When In2Ga2Se3Te in P3m1 is calculated with MACE-MPA-0+D3(BJ) (machine-learned potential), the single-crystal elastic constant C44 is 11.80 GPa.
When a sheet of InScS3 is calculated with HSEsol (remark: doubtful), the electron affinity (EA) is 4.42 eV.
When LiPtF6 in R-3 is calculated with GGA-PBEsol, the cell volume per atom is 12.2 Å³ per atom.
When ordered In0.875Al0.125As in Pmm2 is calculated with RPBE+D3, the calculated energy band gap is 0.00 eV.
We ran HSE on WSSe in P-6m2 (ordered P-6m2 structure with 5% unlike-atom pairs) (remark: doubtful: it includes the strain energy of another functional's geometry) and found that its total energy with respect to the P3m1-ordered phase is 0.465 meV per atom.
When In2Ga3Al3N8 in Pm ([001], [010] shear strain component = +1.12%) is calculated with GGA-PBE, the strain energy per atom is 0.356 meV per atom and the τ_shear is 0.830 GPa.
When In2TeP in Imma (at 6 GPa) is calculated with r2SCAN+D3(BJ), the largest P–ligand distance in the first coordination shell is 2.660 Å and the ΔV/V0 is -12.66 %.
When Ga6PAs5 in P3m1 ((10-10) plane strained biaxially by +1.2%) is calculated with r²SCAN, the harmonic average of the effective mass of holes over crystal directions is 0.148 m0, the strain energy per atom is 3.111 meV per atom and the average of the two in-plane principal stresses (tension taken as positive) is 1.935 GPa.
When Zn2GaAl3O8 in Cm is calculated with vdW-DF-C09 (remark: doubtful: it includes the strain energy of another functional's geometry), the heat of formation is -2.45 eV per atom.
We ran GGA-PBEsol on MoReS4 in P-6m2 and found that its DOS near EF (about ±0.2 eV) is 0.601 states/eV per atom and its largest local spin magnetic moment μ_spin is 0.000 μ_B.
Experiment gives unstrained GaAs0.5Sb0.5 (alloy, F-43m) a band gap of 0.81 eV. We ran r²SCAN on CuAu-ordered GaAs0.5Sb0.5 ((001) plane strained biaxially by +3%) and found that its calculated energy band gap is 0.00 eV.
When B1 silicon carbide (uniaxial [111] strain of +2.4%) is calculated with GGA-PBE, the wavenumber of the lowest-lying optical phonon at the Brillouin zone centre (negative if imaginary) is 338.5 cm^-1.
We ran PBE0@PBE on Sr3Hf2PbO9 in P-3m1 and found that its calculated minimum direct energy gap is 5.852 eV.
We ran GGA-PBEsol on In3GaAl2Sb6 in Cm (uniaxial [100] strain of -2.4%) (remark: doubtful: the gap is so narrow that the bands may be inverted) and found that its harmonic average of the effective mass of holes over crystal directions is 0.227 m0.
When Ir4SiGe3 in Pm is calculated with DFT-LDA, the cell volume per atom is 14.9 Å³ per atom.
When W2ReO9 in Cmmm (uniaxial [100] strain of +1.5%) is calculated with DFT-LDA (remark: doubtful), the DOS near EF (about ±0.4 eV) is 0.141 states/eV per atom.
We ran vdW-DF-C09 on Ta3NbN4O4 in Cm ((001) plane strained biaxially by +2%) and found that its calculated energy band gap is 1.95 eV.
When Hf2Zr2NbO10 in R-3m is calculated with r²SCAN (remark: doubtful: it includes the strain energy of another functional's geometry), the heat of formation is -3.46 eV per atom.
We ran r²SCAN on Cd3ZnS2Se2 in Pm and found that its conduction-band effective mass is 0.13 m0.
We ran r²SCAN on ordered Hf0.125Ti0.875Si in Cm (uniaxial [010] strain of -2.4%) and found that its cell volume per atom is 14.9 Å³ per atom.
When W3MoS3Se5 in Cm ((100) plane strained biaxially by +1.6%) is calculated with DFT-LDA, the calculated minimum direct energy gap is 1.365 eV.
When MnFeNiAl in F-43m is calculated with revPBE, the magnetization M is 1.00 μB per atom.
We ran r2SCAN+D3(BJ) on W2V2S5Te3 in Cm ((100) plane strained biaxially by +2.4%) and found that its largest Te–ligand distance in the first coordination shell is 2.753 Å and its out-of-plane strain ε⊥ for the (100) orientation is -1.246 %.
When an atomically thin sheet of palladium ditelluride (both in-plane lattice constants changed by -1%) is calculated with HSE06@PBE, the calculated energy band gap is 1.86 eV.